Computed values

Q: What does rev-vdW-DF2 give for the RhCl(PF3)2* → RhCl(PF3)* + PF3* step on Si-terminated RhSi(011), MnP prototype, with b < a < c (remark: it probably has a faster way to split)?
A: The Rh-P bond length in the transition state (breaking bond) is 2.94 Å, the TS imaginary mode frequency with a frozen slab (absolute value) is 51 cm-1, the Bader charge on the adsorbate in the transition state (net) is -1.04 e and the zero-point energy correction to the forward activation energy is -0.01 eV.